Computed values

## FeAu$_7$ (I4/mmm, tetragonal)
HSE06 results
theoretical VBM–CBM gap: 0.00 eV

## TaMnCo$_2$ (P4/mmm, tetragonal), moments aligned ↑↑↓
BLYP results
maximum local spin moment: 1.696 Bohr magnetons

## V$_2$MoFe (Fm$\bar{3}$m, cubic)
r2SCAN results
remark: doubtful
average Fermi velocity: 2.712 10⁵ m/s

## InGaPSb (P3m1, trigonal)
HSE06 results
theoretical VBM–CBM gap: 0.60 eV

## AuAg$_4$In (Cmmm, orthorhombic)
HSE06 results
DOS near E$_F$ (about ±0.2 eV): 0.248 states/eV per atom

## Pb3ZnSe4 (P-43m)
vdW-DF-C09 results
ΔE$_f$: -0.32 eV/atom

## Fe$_2$NiSn (P4/mmm, tetragonal), fixed Ir$_2$NiSn cell
MACE-MPA-0 (machine-learned potential) results
remark: without LO-TO splitting
ω$_{max}$(Γ): 226 cm^-1

## Ge7S2SeTe4 (R3m)
vdW-DF-C09 results
remark: doubtful: the gap is so narrow that the bands may be inverted
electron effective mass m*: 0.23 m0

## LaScAl$_2$O$_6$ (Imm2, orthorhombic)
PBEsol results
softest optical mode frequency at q = 0 (negative if unstable): -124.0 cm^-1
average high-frequency dielectric constant: 4.622
isotropically averaged refractive index n(λ → ∞): 2.150

## Mg$_2$MoSe$_5$ (Cmcm, orthorhombic), at 15 GPa
BEEF-vdW results
theoretical VBM–CBM gap: 0.00 eV

## Ru2CuNiAl4 (P4mm)
MACE-MPA-0 (machine-learned potential) results
bulk modulus K: 165 GPa

## AgCuHgGeTe$_4$ (I$\bar{4}$, tetragonal)
PET-OMAD-S (machine-learned potential) results
G$_H$: 14.97 GPa
polycrystalline Young's modulus (Hill): 40.65 GPa
elastic stiffness constant C$_{11}$: 61.86 GPa
elastic stiffness constant C$_{12}$: 42.02 GPa
elastic stiffness constant C$_{13}$: 41.74 GPa
elastic stiffness constant C$_{33}$: 55.51 GPa

## Mo$_2$Ru$_7$Co (P3m1, trigonal)
PBEsol results
theoretical VBM–CBM gap: 0.00 eV

## Sc$_2$Pd$_3$Ag (P4mm, tetragonal)
PBEsol results
softest optical mode frequency at q = 0 (negative if unstable): 76.09 cm^-1

## chalcopyrite-type zinc tin antimonide, +3% axial strain along [100] at fixed cross-section
r2SCAN results
avg. NN distance r$_{NN}$: 2.721 angstrom
shortest Sn–neighbor distance in the first coordination shell: 2.857 angstrom
first-shell Sn bond distance (max.): 2.860 angstrom

## hexagonal zinc telluride (P6$_3$mc, hexagonal), (11$\bar{2}$0) biaxial strain, ε = +1.5%
r2SCAN results
electron effective mass m*: 0.11 m0
lab value: unstrained ZnTe (phase not stated): electron mass = 0.122 m_e (3.5 K, cyclotron resonance)

## Sr$_3$Sb$_2$O$_8$ (R$\bar{3}$m, rhombohedral)
PBEsol results
electron effective mass m*: 0.36 m0

## Sc$_3$Zn$_2$In (P4/mmm, tetragonal)
LDA results
volume: 18.3 Å3/atom

## Ti2Ta2Nb2C3 (C2/m), +1.5% uniaxial strain along [100]
r2SCAN results
DOS near E$_F$ (about ±0.2 eV): 0.564 states/eV per atom
elastic strain energy: 1.414 meV/atom
stress along the uniaxial loading direction (positive for tension): 2.137 GPa

## NbO$_2$ (niobium dioxide) (Pbca, orthorhombic)
r2SCAN results
ρ: 6.419 g/cm³
avg. NN distance r$_{NN}$: 2.056 angstrom
a: 4.984 angstrom
b lattice parameter: 5.287 angstrom
length of lattice vector c: 9.808 angstrom
smallest separation between any niobium atom and another atom: 2.028 angstrom
lab value: NbO2 (I41/a): density = 5.9 g/cm³ (single crystal, 293 K)

## FeNi$_2$Ga (P4/mmm, tetragonal)
PBEsol results
μ$_{orb}$ of the most magnetic element: 0.088 Bohr magnetons

## Pb$_5$STe$_4$ (R$\bar{3}$m, rhombohedral), (11$\bar{2}$0) biaxial strain, ε = +1.5%
PBEsol results
hole conductivity effective mass (directional harmonic mean): 0.116 m0
elastic strain energy: 3.767 meV/atom
avg. in-plane stress (+ = tension): 1.254 GPa

## Cs$_2$SrF$_4$ (I4/mmm, tetragonal)
r2SCAN+D4 results
ΔE$_f$: -3.47 eV/atom

## Co$_3$AuNi$_4$ (Cm, monoclinic)
HISS results
net spin moment: 1.18 μB per atom